{"compound": "La4 N2 Sb1", "space_group": "Cmcm", "method": "DFT (r2SCAN)", "mass density [g/cc]": 6.78}
{"compound": "Au1 La2 Pt3 Sn4", "space_group": "P-4m2", "method": "DFT (r2SCAN)", "mass density [g/cc]": 11.1}